Pd2Co (C2/m, monoclinic), FM spin arrangement; r2SCAN; mean atomic volume: 13.9 Å^3/atom
RuTiBaO6 (P312, trigonal); HSE06; largest on-site spin moment: 1.589 Bohr magnetons
InGeP (P3m1, trigonal), -1.5% equibiaxial strain in (0001); HSE06; calculated Eg^dir: 0.930 eV; strain-induced change in total energy: 6.118 meV/atom; average in-plane normal stress (+ tensile, − compressive): -2.459 GPa
Al5N3PAs (Imm2); HSE06; calculated band-gap energy: 0.52 eV
PbFe5 (P4/mmm, tetragonal), (110)-layered antiferromagnetic order; PBEsol+SOC; net magnetization: 0.00 μB per atom
Zr3Ca4O10 (I4/mmm, tetragonal); SevenNet-0 (machine-learned potential); formation energy: -3.08 eV/atom
CoIrTi6 (I4/mmm, tetragonal); PBEsol; net magnetization: 0.08 μB per atom
Cu2Rh7Sr3 (R-3m, rhombohedral), under 10 GPa; HSE06; mean atomic volume: 16.6 Å^3/atom